Simulation summary

Q: What does LAK on r2SCAN geometries give for an O atom (bonded to 1 Ga and 3 Zn; 3.45 Å from the defect) at interstitial H (charge +1; as a hydroxyl; nearest metals In at 2.5 Å, Zn at 2.5 Å, Zn at 2.7 Å, Zn at 2.7 Å and In at 2.7 Å) in a-InGaZnO4 (cooling rate 270 K/ps) (remark: such values missed their lab check; a learned potential made the glass)?
A: The NQCC C_Q for ¹⁷O is -2.80 MHz.

Q: What does r2SCAN give for tantalum in an interstitial position (Ta_i) in monoclinic HfO2 (charge -1)?
A: The net Bader charge of one oxygen atom located 2.1 Å from the centre of the defect is -1.31 e, the average partial charge from Bader analysis of 3 oxygen atoms 2.2 Å away from the defect center is -1.33 e, the average partial charge from Bader analysis of 2 oxygen atoms 2.3 Å away from the defect center is -1.35 e, the Bader charge on a single Hf atom at 2.6 Å from the defect centre, the lower of 2 distinct values there is 2.24 e, the q_Bader(Hf) for one atom 2.6 Å from the defect center (higher of 2 distinct values at this distance) is 2.32 e and the Bader charge on a single Hf atom at 2.8 Å from the defect centre, the lower of 2 distinct values there is 2.38 e.

Task: estimate the PBEsol on HSE06 geometries result for a vacancy (V_Si) in Si (charge +1, spin 1/2, about D2d symmetry, nucleus: Si with 3 Si at 2.34 to 2.40 Å, with the most spin, mean of 4 alike) (remark: the ground state is unsure; may not be the lowest state of this charge; not fully relaxed; not the lowest state that a search found).
Answer: net spin within the atom's Voronoi cell 0.125 electrons

Task: estimate the optB88-vdW//rev-vdW-DF2 result for the reaction CHC(CH)O* + O* → CHC(C)O* + OH* on Ru(10-15) (remark: the same calculation in rev-vdW-DF2 missed its lab check).
Answer: energy barrier measured from the isolated adsorbed reactants 1.64 eV

Task: estimate the ωB97M-V/SMD//B3LYP-D4 result for the second transition state in the aqueous cleavage of the Si-N bond of Si(NH2)2F-NHSiH3 (a cluster model of silicon nitride) by F⁻ (1 further explicit water, etchant at 1 mol/L, associative path; at this point: Si-N breaks and H transfer).
Answer: Wiberg bond order between the central Si and the leaving N 0.07, charge of the central Si in Knizia's intrinsic atomic orbital scheme 1.92 e and IAO charge q(N) of the leaving atom -1.04 e

Task: estimate the HSE06 ΔSCF on r2SCAN+rVV10 geometries result for a Cl atom (bonded to Al; one of 3 alike) of intact adsorbed AlCl3 on (101) surface of α-cristobalite SiO2 bearing 2.4 trimethylsiloxy and 2.4 OH groups per square nanometer (coverage 0.61 per nm²) (remark: not checked against measurements; one of several forms of this termination).
Answer: chemical shift ΔEb of the chlorine 2p3/2 binding energy relative to chlorine bonded to aluminum in AlCl3 vapour -2.30 eV

Task: estimate the PBEsol on r2SCAN+rVV10 geometries result for a shorted capacitor of tetragonal (P4mm) BaTiO3 (001) between Ir(001) electrodes (16 cation planes thick, ending in TiO2 below and BaO above, fcc Ir strained to fit the film, abrupt single-domain model, polarized toward the top interface) (remark: the same calculation in HSE06 missed its lab check).
Answer: Φn (P pointing away from the interface) 0.30 eV, electron Schottky barrier height with polarization pointing toward the interface 0.76 eV, hole barrier Φh at the interface with negative bound polarization charge 1.53 eV and hole injection barrier at the electrode to which the polarization points 1.07 eV

Task: estimate the scalar-relativistic Hartree-Fock result for an isolated Cu⁰–Ta⁰ atom pair (lowest electronic state found, relative to the separate atoms) (remark: not checked against measurements; lacks spin-orbit coupling, which matters here).
Answer: E_int at R = 1 Å 144.7 eV, E_int at R = 1.1 Å 89.31 eV, E_int at R = 1.2 Å 55.92 eV, E_int at R = 1.3 Å 35.68 eV, E_int at R = 1.4 Å 23.34 eV and E_int at R = 1.5 Å 15.69 eV

Task: estimate the DD-PBE0 on HSE06 geometries result for titanium-site copper (Cu_Ti) in antiferrodistortive SrTiO3 (charge -1, spin 1, about C1 symmetry, nucleus: Sr with 12 O at 2.67 to 2.87 Å, 3.34 Å from the atom with the most spin, mean of 6 alike) (remark: some of the distortion may be the host's own; the isotropic part lacks core polarization).
Answer: strontium-87 Fermi-contact hyperfine coupling 0.47 MHz and axial part (A∥ − A_iso)/2 of the ⁸⁷Sr hyperfine interaction -0.04 MHz

Q: What does HSE06 + one-dimensional multiphonon theory give for a hydrogen–vacancy defect pair (H_i–V_Ga) in GaN (net spin 2 μB at charge 0 and 1 μB at charge -1) (remark: the spin is unsure; the carrier changes its orbital on the way; other routes probably dominate; such values missed their lab check badly, and real capture can be far faster)?
A: The direct multiphonon hole capture cross-section at 300 K, charge state -1 is 3.4e-18 cm², the direct multiphonon hole capture cross-section at 150 K, charge state -1 is 3.4e-18 cm², the direct multiphonon hole capture cross-section at 450 K, charge state -1 is 5.6e-18 cm², the Cp (300 K, direct multiphonon capture, defect charge q = -1 before capture) is 3.4e-11 cm³/s and the local Arrhenius activation energy of the cross-section for capturing a hole at charge -1, near 300 K is 0.02 eV.

Q: What does r2SCAN ΔSCF give for a metal with a share of the trapped electrons at an O vacancy (charge 0) in amorphous In-Ga-Zn-O (In:Ga:Zn = 1:2:1) (remark: not checked against measurements; a learned potential made the glass; some sites include a lasting rearrangement of the glass)?
A: The Ga 2p binding energy minus its mean value in the defect-free film (averaged over 19 Ga sites) is -0.33 eV, the Ga 2p BE shift vs. the defect-free film's Ga mean (lowest of 19 Ga sites) is -0.78 eV, the shift in Ga 2p core-electron binding energy (ΔCEBE) from the Ga average of the film without defects, maximum of 19 gallium sites is 0.04 eV, the 1σ scatter in ΔEB(Ga 2p) over 19 sites where the atom is Ga is 0.25 eV, the In 3d binding energy minus its mean value in the defect-free film (averaged over 11 In sites) is -0.43 eV and the In 3d BE shift vs. the defect-free film's In mean (lowest of 11 In sites) is -0.93 eV.

Task: estimate the rev-vdW-DF2 result for an ordered monolayer of the alcohol C12H26O (R-OH → RO* + H*, R = dodecyl, H* on a surface anion) on ZrO2(-111) (monoclinic, clean surface) (4.51 molecules per nm², 2 per cell) (remark: not checked against measurements; protons moved, so the layer isn't quite the equation's product).
Answer: grafting energy per molecule from the vapour onto the ungrafted surface (favourable when negative) -2.19 eV and ΔE_rxn per unit area (vs uncoated surface + gas, negative if exothermic) -9.9 eV/nm²

Task: estimate the transition-state theory on optB88-vdW//r2SCAN+rVV10 result for the reaction MoOCl4 → MoOCl3* + Cl* at a full inhibitor layer of bis(dimethylamino)dimethylsilane (bound by SiMe2(NMe2)2 → SiC6H17N2* + ½ H2; 2.0 per nm²) on Mo (110), bare (1.54 nm² cell, gas at 10 Pa) (remark: not checked against measurements; an upper limit; the inhibitors move aside, over an unknown barrier; with estimated vibrations).
Answer: base-10 logarithm of the reactive sticking coefficient, 400 °C 0.0

Q: What does RPBE ΔSCF on r2SCAN+rVV10 geometries give for a C atom (bonded to 3 H and C) of intact adsorbed EtSH on pristine NiSi(010) in the Pnma setting with b as the smallest lattice parameter (coverage 0.89 per nm²) (remark: its lab check passed, but had no case like this; the thin slab distorts; the surface is metastable, as it has a lower form; at best metastable, as a reacted form is lower; the hole is probably overscreened in this small cell)?
A: The C 1s core-level binding energy (CLBE, Fermi-level reference, aligned to one measured peak) is 285.18 eV.

Task: estimate the r2SCAN+rVV10//rev-vdW-DF2 result for adsorbed NH3 on the Al/Sc-terminated (111) surface of Al3Sc (1.16 nm² cell) (remark: not checked against measurements).
Answer: mean energy of adsorption per adsorbed species at 0.9 nm⁻² (more negative = stronger binding, zero = unbound) -1.11 eV, mean energy of adsorption per adsorbed species at 3.4 nm⁻² (more negative = stronger binding, zero = unbound) -0.96 eV, mean energy of adsorption per adsorbed species at 4.3 nm⁻² (more negative = stronger binding, zero = unbound) -0.79 eV and mean energy of adsorption per adsorbed species at 5.2 nm⁻² (more negative = stronger binding, zero = unbound) -0.66 eV